Calculated properties

## I1 La1 Na2 O6 (space group R-3, no. 148), +2% (11-20) biaxial strain, out-of-plane dimension fixed
HSE06 results
calculated energy gap: 4.2 eV

## Cd2 Rb2 Sn1 Te4 (space group C2/m, no. 12), in the Cs$_2$Cd$_2$SnTe$_4$ lattice
PBE0 results
calculated energy gap: 2.2 eV

## Br5 Ca1 Cl1 Mg1 Tl2 (space group P1, no. 1)
HSE06 results
calculated energy gap: 4.7 eV

## Ag3 S4 Ti1 Tl1 (space group P-43m, no. 215)
evGW@r2SCAN results
remark: doubtful: the step to a band edge, which was taken from another method's bands, may not hold here
calculated energy gap: 3.0 eV